Simulation summary

Q: What does r2SCAN give for orthorhombic LaY2PuO8 [Cmmm]?
A: The mean electron effective mass is 24.00 m_e.

Q: What does r2SCAN give for cubic ThOs4P12 [Im-3]?
A: The mean electron effective mass is 1.00 m_e.

Task: estimate the r2SCAN+rVV10 result for monoclinic Ba5RhBr5 [C2/m].
Answer: mean electron effective mass 3.20 m_e

Q: What does r2SCAN+rVV10 give for monoclinic CaC2O4N4H6 [P21/c]?
A: The mean electron effective mass is 1.20 m_e.

Q: What does r2SCAN+U give for CoTi2O2(PO4)2 [P21/c]?
A: The mean electron effective mass is 7.30 m_e.

Task: estimate the r2SCAN+U result for tetragonal SrAmTiO4 [I4mm].
Answer: mean electron effective mass 2.00 m_e

Task: estimate the r2SCAN+rVV10 result for rhombohedral CsTlB2Cl8 [R-3].
Answer: mean electron effective mass 1.10 m_e

Task: estimate the r2SCAN result for monoclinic Ba3Pb(SO4)4 [Pm].
Answer: mean electron effective mass 3.10 m_e

Q: What does r2SCAN+rVV10 give for orthorhombic Cs2VTe3 [Cmcm]?
A: The mean electron effective mass is 1.80 m_e.

Q: What does r2SCAN give for hexagonal FrAcO2 [P63/mmc]?
A: The mean electron effective mass is 0.34 m_e.

Q: What does r2SCAN+rVV10 give for monoclinic Rb2Li2CaBr6 [C2/m]?
A: The mean electron effective mass is 0.39 m_e.

Task: estimate the r2SCAN+U+rVV10 result for trigonal ZrVI6 [P-31m].
Answer: mean electron effective mass 2.50 m_e

Task: estimate the r2SCAN result for monoclinic Li2Np2VS6 [C2/m].
Answer: mean electron effective mass 10.00 m_e

Q: What does r2SCAN give for monoclinic Rb3AlF6 [C2/m]?
A: The mean electron effective mass is 0.51 m_e.

Q: What does r2SCAN give for Bi2MgS4 [C2/m]?
A: The mean electron effective mass is 0.40 m_e.

Task: estimate the r2SCAN result for rhombohedral CmAlH6 [R-3m].
Answer: mean electron effective mass 0.46 m_e

Task: estimate the r2SCAN result for Sc3O2F5 [Pnma].
Answer: mean electron effective mass 5.70 m_e

Q: What does r2SCAN give for tetragonal BaMoO4 [I41/amd]?
A: The mean electron effective mass is 1.20 m_e.

Q: What does r2SCAN give for cubic Nd2Pd2O7 [Fd-3m]?
A: The mean electron effective mass is 0.97 m_e.

Task: estimate the r2SCAN+U result for trigonal FrFeMo2O8 [P-3].
Answer: mean electron effective mass 4.10 m_e

Q: What does r2SCAN+rVV10 give for triclinic C12H14N4O5 [P-1]?
A: The mean electron effective mass is 15.00 m_e.

Task: estimate the r2SCAN+rVV10 result for monoclinic C4H5LiO6 [P21].
Answer: mean electron effective mass 5.30 m_e

Task: estimate the r2SCAN+U+rVV10 result for RbMnICl2 [P21/m].
Answer: mean electron effective mass 9.40 m_e

Task: estimate the r2SCAN+rVV10 result for monoclinic K3CeNp2Se6 [C2/m].
Answer: mean electron effective mass 0.86 m_e

Q: What does r2SCAN+rVV10 give for orthorhombic PaI2Br [Imm2]?
A: The mean electron effective mass is 1.90 m_e.

Task: estimate the r2SCAN result for rhombohedral Na6WO6 [R-3].
Answer: mean electron effective mass 1.10 m_e

Q: What does r2SCAN+rVV10 give for RbGaS2 [C2/c]?
A: The mean electron effective mass is 0.33 m_e.

Task: estimate the r2SCAN result for SrGeIrO6 [P-31c].
Answer: mean electron effective mass 2.20 m_e

Task: estimate the r2SCAN result for Ca2BiAlO6 [P21/c].
Answer: mean electron effective mass 0.75 m_e

Task: estimate the r2SCAN result for tetragonal NaZnAs [P4/nmm].
Answer: mean electron effective mass 0.25 m_e

Q: What does r2SCAN+U give for MgTi2O4 [P1]?
A: The mean electron effective mass is 3.90 m_e.

Q: What does r2SCAN+rVV10 give for monoclinic Li3Ba2US6 [C2/m]?
A: The mean electron effective mass is 12.00 m_e.